When tetragonal Au₆NiPd [I4/mmm, tetragonal] (+1% equibiaxial strain in (001)) is calculated with LDA, the density of states N(E) averaged over approximately EF ± 0.2 eV is 0.474 states/eV per atom.
We ran r2SCAN on orthorhombic AgCu₂GaS₄ [Pmn2₁, orthorhombic] (lattice fixed to that of AgCd₂GaS₄) and found that its calculated E_gap is 0.00 eV.
When trigonal BGa₄In₃P₈ [P3m1, trigonal] is calculated with MS-PBEl (remark: doubtful: it includes the strain energy of another functional's geometry), the formation energy is -0.16 eV/atom.
We ran HSE06 on monoclinic F₂O₆ScSe₂Y [Pm, monoclinic] (+1.6% equibiaxial strain in (010)) and found that its calculated minimum direct band gap is 5.366 eV.
We ran PBEsol+U on tetragonal zinc telluride (ZnTe) [P4₂/mnm, tetragonal] and found that its median photon energy of the optical transitions is 4.312 eV.
When triclinic Ag₂Bi₂CuFr₃ [P1̄, triclinic] (ordered P1̄ structure with 33% unlike-atom pairs) is calculated with PBEsol, the longitudinal acoustic velocity (polycrystalline average) is 1.798 km/s, the vt (polycrystal) is 0.875 km/s and the ΘD (elastic) is 87.48 K.
When monoclinic Cu₂FrInS₂ [C2/m, monoclinic] is calculated with BEEF-vdW, the volume is 32.8 A^3/atom.
We ran r2SCAN on triclinic C₈CoFeLa₆ [P1̄, triclinic] and found that its density of states N(E) averaged over approximately EF ± 0.4 eV is 0.412 states/eV per atom.
We ran PBEsol on orthorhombic MnSi₆ [Cmcm, orthorhombic] and found that its formation energy is 0.12 eV/atom.
We ran SevenNet-0 (machine-learned potential) on orthorhombic Al₃Ga₃N₅Sb [Pmm2, orthorhombic] and found that its volume is 13.9 A^3/atom.
When Ta7Cu6 [R-3m] is calculated with r2SCAN, the volume is 14.9 A^3/atom.
We ran PBEsol on monoclinic Al₅NPSb₃ [Cm, monoclinic] and found that its volume is 22.2 A^3/atom.
When monoclinic C₃H₆MoN₂O₆ [P2₁/m, monoclinic] is calculated with r2SCAN, the calculated E_gap is 2.97 eV.
We ran r2SCAN on cubic AsBa₂BiO₆ [Fm3̄m, cubic] (remark: without LO-TO splitting) and found that its highest optical phonon frequency at Γ is 694 cm-1.
When orthorhombic AlB₆PSb₆ [Imm2, orthorhombic] is calculated with SevenNet-0 (machine-learned potential) (remark: without LO-TO splitting), the highest optical phonon frequency at Γ is 560 cm-1.
When trigonal AuNiPd₂Sn₄ [P3̄m1, trigonal] is calculated with mBEEF, the formation energy is -0.46 eV/atom.